Formula & Symmetry & System & Functional & Remark & Result \\
\hline
4H-CSi & - & substitutional copper impurity at the silicon site (Cu_{Si}), 4H polytype, charge 0, spin 3/2, on the hexagonal site of Si, about C3v symmetry, nucleus: Si with 4 C at 1.86 to 1.90 Å, 3.1 Å from the atom with the most spin, mean of 3 alike & DFT-HSE06 & - & net spin on the atom (in its Voronoi cell) 0.012 electrons; net s spin on the atom (in its PAW sphere) -0.001 electrons; net d spin on the atom (in its PAW sphere) 0.007 electrons \\
β-N4Si3 & - & substitutional arsenic impurity at the nitrogen site (As_{N}), charge +1, spin 1/2, on the N site with 3 Si at a mean 1.73 Å, about C3h symmetry, nucleus: Si with 4 N at 1.72 to 1.74 Å, 3.98 Å from the atom with the most spin, mean of 6 alike & DFT-HSE06 & this charge is never the stable one & net spin on the atom (in its Voronoi cell) 0.000 electrons \\
Si & - & nitrogen–antimony complex (N_{i}–Sb_{Si}), charge +1, spin 1/2, about Cs symmetry, nucleus: Si with 4 Si at 2.36 to 2.37 Å, 9.54 Å from the atom with the most spin & PBEsol on HSE06 geometries & sensitive to the k-mesh & net spin on the atom (in its Voronoi cell) 0.012 electrons \\
monoclinic HfO2 & P21/c & C on O's site next to F on O's site, charge 0, spin 1/2, on the O site with 4 Hf at a mean 2.20 Å and the O site with 3 Hf at a mean 2.08 Å, about C1 symmetry, nucleus: F with 3 Hf at 2.10 to 2.34 Å, part of the defect, 2.63 Å from the atom with the most spin & DFT-HSE06 & this charge is never the stable one & net spin on the atom (in its Voronoi cell) 0.001 electrons; net p spin on the atom (in its PAW sphere) 0.001 electrons \\
AsGa & - & interstitial nitrogen (N_{i}), charge 0, spin 1/2, about C2v symmetry, nucleus: Ga with 4 As at 2.46 to 2.49 Å, 6.28 Å from the atom with the most spin, mean of 2 alike & r2SCAN on HSE06 geometries & - & net spin on the atom (in its Voronoi cell) 0.009 electrons \\
rutile O2Ti & - & substitutional fluorine impurity at the oxygen site (F_{O}), charge 0, spin 1/2, about Cs symmetry, nucleus: Ti with 6 O at 1.88 to 2.01 Å, 2.84 Å from the atom with the most spin & DD-PBE0 on HSE06 geometries & - & net spin on the atom (in its Voronoi cell) 0.148 electrons \\
quartz (O2Si) & P3221, No. 154 & carbon–carbon complex (C_{Si}–C_{O}), charge -1, spin 1/2, about C1 symmetry, nucleus: Si with 3 O at 1.63 to 1.66 Å and 1 C at 1.85 Å, 1.85 Å from the atom with the most spin & r2SCAN on HSE06 geometries & this charge is never the stable one & net spin on the atom (in its Voronoi cell) 0.025 electrons \\
Ge & - & divacancy (V2) (V_{Ge}–V_{Ge}), at the measured lattice, charge -2, spin 1, about C2h symmetry, nucleus: Ge with 4 Ge at 2.45 to 2.46 Å, 6.19 Å from the atom with the most spin, mean of 4 alike & PBEsol on HSE06 geometries & the ground state is unsure; probably depends on the cell's size & net spin on the atom (in its Voronoi cell) 0.010 electrons \\
zinc blende GeSi & - & vacancy–phosphorus complex (V_{Si}–P_{Si}), an ordered alloy, charge 0, spin 1/2, about C1 symmetry, nucleus: Si with 4 Ge at 2.40 to 2.41 Å, 2.4 Å from the atom with the most spin & DFT-HSE06 & the ground state is unsure & net spin on the atom (in its Voronoi cell) 0.045 electrons; net s spin on the atom (in its PAW sphere) 0.001 electrons; net p spin on the atom (in its PAW sphere) 0.010 electrons; net d spin on the atom (in its PAW sphere) 0.003 electrons \\
GaP & - & phosphorus–gallium divacancy (V_{P}–V_{Ga}), charge +2, spin 1, about Cs symmetry, nucleus: P with 4 Ga at 2.36 to 2.38 Å, 6.61 Å from the atom with the most spin, mean of 2 alike & r2SCAN on HSE06 geometries & - & net spin on the atom (in its Voronoi cell) 0.042 electrons \\
GaN & - & vacancy–fluorine complex (V_{Ga}–F_{N}), charge 0, spin 1/2, about C1 symmetry, nucleus: F with 3 Ga at 2.06 to 2.11 Å, part of the defect, 3.62 Å from the atom with the most spin & r2SCAN on HSE06 geometries & - & net spin on the atom (in its Voronoi cell) 0.000 electrons \\
InGaZnO4 & P2/m & Cr on Ga's site, Ga and Zn ordered in rows, charge +2, spin 1/2, about Cs symmetry, nucleus: Cr with 5 O at 1.63 to 2.15 Å, part of the defect and with the most spin & DD-PBE0 on HSE06 geometries & - & net spin on the atom (in its Voronoi cell) 1.032 electrons \\
monoclinic HfO4Zr & Pc, No. 7 & vacancy on the oxygen sublattice (V_{O}), polar orthorhombic phase, Hf and Zr in alternate (001) planes, charge +1, spin 1/2, on the O site with 1 Hf and 2 Zr at a mean 2.11 Å, about C1 symmetry, nucleus: Hf with 7 O at 2.04 to 2.27 Å, 6.48 Å from the atom with the most spin & DFT-HSE06 & - & net spin on the atom (in its Voronoi cell) 0.004 electrons; net d spin on the atom (in its PAW sphere) 0.003 electrons \\
sinoite (N2OSi2) & - & substitutional iron impurity at the silicon site (Fe_{Si}), charge -1, spin 5/2, about C1 symmetry, nucleus: Si with 1 O at 1.63 Å and 3 N at 1.67 to 1.74 Å, 2.98 Å from the atom with the most spin, mean of 2 alike & DD-PBE0 on HSE06 geometries & - & net spin on the atom (in its Voronoi cell) 0.013 electrons \\